Simulation summary

[WC] monoclinic FeCoNi₃ (Cm, no. 8): electronic density of states near the Fermi level (within about 0.4 eV) = 1.082 states/eV per atom, spin polarization P close to the Fermi level = -59.96 %, maximum atom-resolved spin moment = 2.689 Bohr magnetons
[DFT-r2SCAN] L12 AuCu₃ (Pm3̄m, no. 221), Ga(Au) defect, site fraction 1/8: electronic density of states near the Fermi level (within about 0.4 eV) = 0.294 states/eV per atom
[DFT-PBEsol] Ti₂ZnN MAX phase: electronic density of states near the Fermi level (within about 0.4 eV) = 0.544 states/eV per atom
[DFT-r2SCAN] monoclinic AgRhF₅ (C2/c, no. 15): electronic density of states near the Fermi level (within about 0.4 eV) = 0.453 states/eV per atom, spin polarization P close to the Fermi level = -67.45 %, maximum atom-resolved spin moment = 0.421 Bohr magnetons
[DFT-r2SCAN] rhombohedral Ca₃La₂ (R3̄m, no. 166), neutral Caᵢ defect, 35-atom supercell: electronic density of states near the Fermi level (within about 0.4 eV) = 1.278 states/eV per atom
[HSE06+D3(BJ)] HfSeTe (P2/m): electronic density of states near the Fermi level (within about 0.4 eV) = 0.064 states/eV per atom
[DFT-HSE06] tetragonal Sc₂Rh₅ZnB₂ (P4/mbm, no. 127): electronic density of states near the Fermi level (within about 0.4 eV) = 0.260 states/eV per atom
[r²SCAN+SOC] W3MoGe4Si4 (P4mm), neutral Ge vacancy (next to 1 Ge, 4 Si and 5 W), 48-atom cell: electronic density of states near the Fermi level (within about 0.4 eV) = 0.231 states/eV per atom